{"formula": "ScPtAs", "sg": "F-43m", "xc": "Meep, on r²SCAN", "wire grid polarizer contrast ratio at 365 nm [dB]": 32.3, "wire-grid polarizer transmittance at 365 nm [%]": 64}
{"formula": "TlIn4", "sg": "I4/m, no. 87", "xc": "r²SCAN+rVV10, from the Fermi surface", "mean free-carrier plasma frequency ω_pl [eV]": 9.07}
{"formula": "TiSn3O6", "sg": "R3", "xc": "r2SCAN", "modulus of rigidity [GPa]": 21, "Young's modulus E [GPa]": 51}
{"formula": "LiCuAl4", "sg": "P4/mmm, no. 123", "xc": "r2SCAN", "net spin moment [μB per atom]": 0.00}